K4ZnP2 (C2221, #20) by DFT-PBEsol -> formation energy -0.37 eV/atom
rutile NbO2 by revTPSS (remark: doubtful: it includes the strain energy of another functional's geometry) -> formation energy -2.49 eV/atom [observed: formation enthalpy -797 kJ/mol (rutile type)]
Pb2Mn3O8 (R-3m, #166) by PBE+U -> formation energy -1.73 eV/atom
GeSiCSn (R3m, #160) by rev-vdW-DF2 -> formation energy 0.21 eV/atom
ordered AlSb0.5P0.5 (P-4m2, #115) by PET-MAD-S 1.6 (machine-learned potential) -> formation energy -0.42 eV/atom
Pb7C (Amm2, #38) by DFT-PBEsol -> formation energy 0.56 eV/atom
ZrSnS4 (Pc, #7) by SevenNet-l3i5 (machine-learned potential) -> formation energy -0.79 eV/atom
Li2AgSbBr6 (Fm-3m) by DFT-PBEsol -> formation energy -0.79 eV/atom